DFT results

compound; space group; case; method; remark; result
ordered Mg0.5Hg0.5Te; #31; -; r²SCAN with spin–orbit coupling; The undoped crystal's own electrons and holes change the coefficient by 10 μV/K or more up to 10¹⁸ per cm³ at 900 K, and the second set's often at heavier doping and lower temperature too. Those values hang on the gap, and on giving electrons and holes the same relaxation time. r2SCAN usually makes a gap too narrow. HSE06 gives these bands a gap of 1.14 eV; "undoped Seebeck coefficient (a, 600 K) -320 μV/K; undoped Seebeck coefficient (a, 900 K) -220 μV/K; undoped Seebeck coefficient (b, 600 K) -632 μV/K; undoped Seebeck coefficient (b, 900 K) -412 μV/K; undoped Seebeck coefficient (c, 600 K) -482 μV/K; undoped Seebeck coefficient (c, 900 K) -300 μV/K"
cesium vanadium trioxide; #57; -; DFT-r2SCAN; -; isochoric specific heat at 298 K 0.415 J/(g K)
CoMnAlO4; P4122; at 600 K; r²SCAN+U; -; "frequency below which heat is carried in 100 nm grains (50%) 98 cm-1; frequency below which heat is carried in 100 nm grains (90%) 225 cm-1"
Sn4OF6; #19; -; DFT-r2SCAN; signs depend on the cell's orientation; "electrons' part of the Pockels coefficient (r63) 0.15 pm/V; electrons' part of the Pockels coefficient (r52) 0.15 pm/V; electrons' part of the Pockels coefficient (r41) 0.15 pm/V"
ScHBrCl; #186; -; r²SCAN+rVV10; -; "mean on site force constant (Sc) 167 N/m; mean on site force constant (H) 76 N/m; mean on site force constant (Br) 96 N/m; mean on site force constant (Cl) 87 N/m"
orthorhombic antiperovskite Ba3GeO; -; -; r²SCAN+rVV10 and r²SCAN; -; "strongest infrared line 187 cm-1; strongest infrared line's intensity 532 km/mol; total infrared intensity 2823 km/mol; highest polar longitudinal frequency 306 cm-1"
RbYbBr3; Pnma; -; r²SCAN+rVV10; -; energy of formation -2.14 eV per atom
Ag5BiF8; I-4m2; holes; HSE06 with spin–orbit coupling; -; "Seebeck coefficient at 600 K (doping 1e+18 per cm³) 777 μV/K; Seebeck coefficient at 600 K (doping 1e+19 per cm³) 579 μV/K; Seebeck coefficient at 600 K (doping 1e+20 per cm³) 381 μV/K; Seebeck coefficient at 600 K (doping 1e+21 per cm³) 185 μV/K"
CdCu2GeTe3Se; #8; mobile electrons; r²SCAN with spin–orbit coupling; The undoped crystal's own electrons and holes change the coefficient by 10 μV/K or more up to 10¹⁹ per cm³ at 300 K, up to 10¹⁹ at 600 K and up to 10²⁰ at 900 K, and the second set's often at heavier doping and lower temperature too. Those values hang on the gap, and on giving electrons and holes the same relaxation time. r2SCAN usually makes a gap too narrow. HSE06 gives these bands a gap of 0.52 eV; "highest power factor over relaxation time (300 K) 2.9 ×10¹⁰ W/(m K² s); highest power factor over relaxation time (600 K) 9.6 ×10¹⁰ W/(m K² s); highest power factor over relaxation time (900 K) 17 ×10¹⁰ W/(m K² s)"
Sr4AsNTe; Cmcm; holes; r²SCAN with spin–orbit coupling; The undoped crystal's own electrons and holes change the coefficient by 10 μV/K or more up to 10¹⁸ per cm³ at 600 K and up to 10¹⁹ at 900 K, and the second set's often at heavier doping and lower temperature too. Those values hang on the gap, and on giving electrons and holes the same relaxation time. r2SCAN usually makes a gap too narrow. HSE06 gives these bands a gap of 1.13 eV; "highest power factor over relaxation time (300 K) 8.7 ×10¹⁰ W/(m K² s); highest power factor over relaxation time (600 K) 24 ×10¹⁰ W/(m K² s); highest power factor over relaxation time (900 K) 40 ×10¹⁰ W/(m K² s)"
ScCuCaTe2Se; #63; mobile electrons; r²SCAN with spin–orbit coupling; The undoped crystal's own electrons and holes change the coefficient by 10 μV/K or more up to 10¹⁸ per cm³ at 600 K and up to 10¹⁹ at 900 K, and the second set's often at heavier doping and lower temperature too. Those values, of which some even have their sign reversed, hang on the gap, and on giving electrons and holes the same relaxation time. r2SCAN usually makes a gap too narrow. HSE06 gives these bands a gap of 0.84 eV; "highest power factor over relaxation time (300 K) 4.3 ×10¹⁰ W/(m K² s); highest power factor over relaxation time (600 K) 14 ×10¹⁰ W/(m K² s); highest power factor over relaxation time (900 K) 24 ×10¹⁰ W/(m K² s)"
SnPd2O6; #12; -; r²SCAN+rVV10; without LO-TO splitting; top optical phonon 591 cm⁻¹